Compound, Space group, Case, Theory, Result
Nb4B2SnGe, P-6m2, "(11-20) surface, 6.5 Å film", r2SCAN meta-GGA, nearest-neighbor distance averaged over all atoms 2.336 Å; vertical distance between the film's topmost and bottommost nuclei 5.238 Å; smallest interatomic separation 2.184 Å
NiGe4, P4/nbm, "(101) surface, 7.6 Å film", vdW-DF-C09, calculated VBM–CBM gap 0.00 eV